DFT results

Crystal	Space group	Method	Result
MoPtAu	Cmmm	DFT-HSE06	density of states N(E) averaged over approximately E$_F$ ± 0.2 eV 0.544 states/eV per atom; Hill shear modulus 85.35 GPa; E$_{VRH}$ 227.9 GPa; ν$_{VRH}$ 0.335; isotropic aggregate V$_P$ 4.482 km s⁻¹; polycrystalline transverse sound velocity 2.232 km s⁻¹
C12H16CdN2S8	C2/m	HSE06+D3(BJ)	electron band mass 1.53 m₀